compound & case & functional & remark & ionization potential [eV] \\
\hline
bismuth oxide iodide (BiOI) & 2D sheet, +3% uniaxial strain along the shortest lattice vector & PBE & - & 6.2 \\
PdPtSe$_2$S$_2$ & 2D sheet, +2.25% uniaxial strain along the shortest lattice vector & SCAN & - & 5.6 \\
SnZnS$_2$ & 2D sheet, same cell size and shape as SnZnSe$_2$ & r2SCAN & doubtful & 6.2 \\
SnS & sheet & HSE06@PBE & - & 5.0 \\
platinum(IV) sulfide (PtS$_2$) & 2D sheet & HSE06@PBE & - & 7.0 \\
W$_2$S$_3$Se & 2D sheet, +1% uniaxial strain along the shortest lattice vector & LDA & doubtful & 5.6 \\
BiSbSe2Te & sheet & WC & - & 5.8 \\
titanium(IV) sulfide (TiS$_2$) & 2D sheet & PBE & - & 5.8 \\
platinum diselenide (PtSe$_2$) & 2D sheet, uniaxial ΔL/L$_0$ = +2.4% along the in-plane direction orthogonal to a shortest lattice vector & HSE06 & - & 6.1 \\
BiSbSeTe2 & sheet, +2% biaxial strain in its plane & PBE & doubtful & 5.4 \\
W$_3$Se$_5$S & 2D sheet & revPBE & doubtful & 5.0 \\
BiSbTe$_3$ & 2D sheet & PBE & - & 5.2 \\